r²SCAN + spin-orbit coupling predicts that PbFCl-type SrIF has a VB spin splitting of 0.00 meV, a valence-band spin-splitting strength αv of 0.00 eV Å, a SOC-induced conduction-band spin splitting of 0.00 meV and a conduction-band spin-splitting coefficient α of 0.00 eV Å.
r2SCAN meta-GGA predicts that La2RuZn3 (space group R-3m, No. 166) has an ε′(633 nm) of -3.3 and an optical dielectric constant (imaginary part, 633 nm) of 23.
r2SCAN meta-GGA predicts that PdAl2 (space group I4/mmm, No. 139) has a density of states at the Fermi level of 0.21 per eV per atom.
r2SCAN meta-GGA gives GdRuIrSi2 (space group I-4m2, No. 119) a Gd 5d partial density of states at the Fermi level per eV per Gd atom of 0.45, a Gd 4f partial density of states at the Fermi level per eV per Gd atom of 0.038, a Ru 4d partial density of states at the Fermi level per eV per Ru atom of 0.36, an Ir 5d partial density of states at the Fermi level per eV per Ir atom of 0.20 and a Si 3p partial density of states at the Fermi level per eV per Si atom of 0.13.